First-principles data

formula	space group	case	functional	remark	result
In3AlGa2Se6	-	atomically thin sheet	r2SCAN meta-GGA	doubtful: it includes the strain energy of another functional's geometry	enthalpy of formation -0.68 eV atom⁻¹
CdZnSn2O6	R3	-	DFT (PBE)	doubtful	low-frequency dielectric constant 15.4
LiZn	-	(111) slab, about 11 Å thick	DFT-LDA	-	calculated band gap Eg 0.00 eV
MgBe3O4	Cm	-	MACE-MPA-0 (machine-learned potential)	-	volume per atom 8.4 Å3/atom